Calculated properties

Within HSE06 ΔSCF on r2SCAN+rVV10 geometries, a C atom (in C9H24HfN3; bonded to 3 H and C; one of 3 alike) of the adsorbed product of the step O-H* + Hf(NEtMe)4 → O-Hf(NEtMe)3* + HNEtMe on α-cristobalite SiO2(101) surface with 4.9 single silanol groups per nm² (θ = 0.61 nm⁻²) (remark: not checked against measurements; the product may have lower forms) is found to have a core-level C 1s binding-energy shift (relative to C bonded to 3 H and C in gaseous Hf(NEtMe)4) of -0.20 eV.
Sc on the Zn site (ScZn) in ZnInGaO4 in No. 160 (ordered model, q = +1, n_def = 1×10²⁰ cm⁻³, without phonon-carrier scattering) was studied in PBEsol (partly with r2SCAN force constants) + T-matrix and Boltzmann transport (remark: the same calculation in r2SCAN missed its lab check on dopants that give free carriers; the defect's scattering is probably a little low; the real, disordered material conducts heat much less well), where its mean phonon-defect scattering rate (0.5 THz) equals 0.0033 ns⁻¹, its mean phonon-defect scattering rate (1 THz) equals 0.042 ns⁻¹, its mean phonon-defect scattering rate (1.5 THz) equals 0.23 ns⁻¹, its mean phonon-defect scattering rate (2 THz) equals 1.0 ns⁻¹, its mean phonon-defect scattering rate (3 THz) equals 14 ns⁻¹ and its mean phonon-defect scattering rate (4 THz) equals 18 ns⁻¹.